According to PET-OMat-S (machine-learned potential), a two-dimensional (2D) nanosheet of NiCl<sub>2</sub> (biaxially strained in plane by +2.4%) has a lowest optical phonon at the zone centre (negative if imaginary) of 153.2 cm⁻¹. At the r2SCAN+rVV10 level, Sn<sub>2</sub>S<sub>2</sub>SeTe (P3m1) shows a lowest optical phonon at the zone centre (negative if imaginary) of -146.8 cm⁻¹. At the PBE+D3(BJ) level, InSb<sub>3</sub>Se<sub>2</sub>Te<sub>4</sub> (Cm) (cell parameters taken from BiSb<sub>3</sub>Se<sub>2</sub>Te<sub>4</sub>) shows a calculated band gap of 0.0 eV. At the DFT-PBEsol level, Pt<sub>2</sub>Si (P6<sub>3</sub>/mmc) (cell parameters taken from Ni<sub>2</sub>Si) shows a mean distance to the nearest neighbour of 2.308 Å and a mean distance from the Pt site to its first shell of neighbours of 2.497 Å. According to MACE-MPA-0 (machine-learned potential), Al<sub>2</sub>NbTi (Cmmm) has a volume of 16 Å³/atom. At the DFT-PBE level, Zn<sub>2</sub>CuNi (Pmmm) (biaxially strained by +1.2% in the (010) plane) shows a lowest optical phonon at the zone centre (negative if imaginary) of 131.3 cm⁻¹. According to GLLB-SC, NbTaO<sub>5</sub> (P2/m) (biaxially strained by -2.4% in the (001) plane) has a calculated smallest direct gap of 5.281 eV. According to DFT-PBEsol, TiZrSr<sub>2</sub>O<sub>6</sub> (P4mm) has a volume of 13 Å³/atom. According to DFT-PBEsol, ZrNbN2 (P-6m2) (+1% biaxial strain in the (0001) plane) (remark: without LO-TO splitting) has a highest zone-center phonon frequency of 644 cm-1. According to PBE+D3(BJ), LiH<sub>4</sub>GaO<sub>4</sub> (P2/m) has a formation energy of -1.4 eV/atom. At the GW (G₀W₀@LDA) level, HfZrO4 (P-4m2) (+1.6% biaxial strain in the (001) plane) shows a calculated band gap of 5.7 eV. At the DFT-PBE level, Mn<sub>9</sub>Cr<sub>3</sub>Dy<sub>2</sub>Ge<sub>12</sub> (P2) shows a volume of 15 Å³/atom.